Calculated properties

Within RPBE ΔSCF on r²SCAN+rVV10 geometries, a Br atom (bonded to Ti, and to 3 Rh of the surface) of intact adsorbed TiBr4 on clean Rh(111) (θ = 1.01 nm⁻²) (remark: its lab check passed, but had no case like this; partly dissociated, with a bond stretched by over 18%) is found to have a core-level Br 3d5/2 binding energy (from the Fermi level, calibrated to one measured line) of 69.04 eV.

A Br atom (bonded to Ir of the surface) of adsorbed atomic Br on Ir(111)-(2×2) with 0.25 ML of O in fcc sites (θ = 0.98 nm⁻²) was studied in PBEsol ΔSCF on r²SCAN+rVV10 geometries, where its core-level Br 3d5/2 binding energy (from the Fermi level, calibrated to one measured line) equals 67.51 eV.

A Br atom (in AlBr; bonded to Al) of the adsorbed product of the step O-H* + O-AlBr2* → (O)2AlBr* + HBr (earlier: AlBr3 monomer binds at O-H and loses Br as HBr) on hydroxylated α-Al₂O₃(0001) (15.3 bridging OH/nm²) (θ = 0.73 nm⁻²) was studied in HSE06 ΔSCF on r²SCAN+rVV10 geometries (remark: its lab check passed, but had no case like this; the product may have lower forms), where its core-level Br 3d5/2 binding energy (from the vacuum level of the adsorbate-free surface, calibrated to one measured line) equals 73.23 eV.

A Br atom (bonded to Hf of the surface; accepting an H bond from O) of reacted SiBr4 (split into Br3Si (on O) and Br (on Hf)) on a-HfO₂ functionalized with OH at 6.7 groups/nm² (θ = 0.84 nm⁻²) was studied in r²SCAN ΔSCF on r²SCAN+rVV10 geometries (remark: its lab check passed, but had no case like this; one small patch, and a learned potential made the glass; other products may be lower), where its core-level Br 3d5/2 binding energy (from the vacuum level of the adsorbate-free surface, calibrated to one measured line) equals 72.77 eV.